Computed values

| crystal | space group | functional | result |
|---|---|---|---|
| triclinic C12H15N3O4 | P1 | r²SCAN+rVV10 | electron mass (at 13° from [10−1]) 8.7 m_e; electron mass (at 20° from the normal to the ac plane) 22 m_e |
| Ca2NpVO6 | P21/c | r²SCAN+U | site moments (Np) 1.90 μB; site moments (V) 1.47 μB |
| KGdMo2O8 | P-1 | r²SCAN shifted to the HSE06 gap | refractive index at 589 nm (at 25° from b) 2.04; refractive index at 589 nm (at 53° from a) 2.07; refractive index at 589 nm (at 38° from a) 2.09 |
| monoclinic Ba6IrSb2 | P21/c | r²SCAN+rVV10 | volume 43.8 Å³/atom |
| Ti5Sn2N3 | R-3m | DFT-r2SCAN | electrons per atom (filled shells, N 2p) 4.2; band centre from the Fermi level (filled shells, N 2p) -5.63 eV |
| triclinic Ba5Zr2N6 | P-1 | DFT-r2SCAN | bulk modulus 60 GPa |
| triclinic C5H8N2O | P-1 | r²SCAN + SOC | r2SCAN gap with the coupling 5.24 eV |
| orthorhombic FrAmI3 | Cmcm | r²SCAN+rVV10 | energy above hull 4 meV/atom; density 6.11 g/cm³; formation energy with spin-orbit coupling -1.626 eV/atom |
| Y6AuTe2 | Pnma | r²SCAN+rVV10 | magnetisation 0.030 T; spin polarisation at Fermi level -14 % |
| trigonal RaPdTeO6 | P312 | DFT-r2SCAN | calculated band gap 1.97 eV |
| orthorhombic ZrNiGe | Pnma | DFT-r2SCAN | formation energy -0.82 eV/atom |
| wolframite-type ScTaO4 | P2/c | DFT-r2SCAN | elastic constant (C44) 76.2 GPa; elastic constant (C55) 103 GPa; elastic constant (C66) 80.2 GPa; elastic constant (C15) 4.2 GPa; elastic constant (C25) -19.8 GPa; elastic constant (C35) 21.2 GPa |